{"formula": "Mg6SSe2Te3", "sg": "Pm", "xc": "r²SCAN+D3(BJ)-ATM", "mean high-frequency relative permittivity": 4.627, "static refractive index n(0) averaged over directions": 2.151}
{"formula": "InGa3BAs5", "sg": "Cm", "xc": "r2SCAN meta-GGA", "volumetric mass density [g/cm³]": 5.419, "average nearest-neighbor distance [angstrom]": 2.329, "unit-cell parameter a [angstrom]": 20.46, "b-axis length [angstrom]": 3.922, "lattice parameter c [angstrom]": 5.634, "β (conventional cell) [deg]": 105.9}